{"formula": "Ta3Nb2C5", "sg": "R-3m", "case": "Hf substituting for Nb, 25% Hf", "xc": "DFT-PBEsol", "lattice constant a [Å]": 3.152, "lattice constant c [Å]": 38.64, "mean distance from the doped site to its 6 nearest neighbours [Å]": 2.272, "change in volume per atom [%]": 0.966}
{"formula": "Ca2Ni6P5", "sg": "I4/mmm", "case": "arsenic incorporated on the phosphorus sublattice (AsP) (site 1 of 3), 10% As-doped", "xc": "DFT-PBEsol", "lattice constant a [Å]": 3.843, "lattice constant c [Å]": 23.74, "mean distance from the doped site to its 5 nearest neighbours [Å]": 2.361, "change in volume per atom [%]": 1.551}
{"formula": "ordered InSe0.5S0.5", "sg": "P-6m2", "case": "arsenic incorporated on the sulfur sublattice (AsS), sublattice concentration 1/8", "xc": "PBE+D3(BJ)", "lattice constant a [Å]": 3.985, "lattice constant c [Å]": 16.35, "mean distance from the doped site to its 3 nearest neighbours [Å]": 2.601, "change in volume per atom [%]": 0.285}
{"formula": "cubic diamond (C)", "case": "boron at a substitutional site (BC), sublattice concentration 1/32", "xc": "DFT-PBE", "lattice constant a [Å]": 3.582, "mean distance from the doped site to its 4 nearest neighbours [Å]": 1.595, "change in volume per atom [%]": 0.948}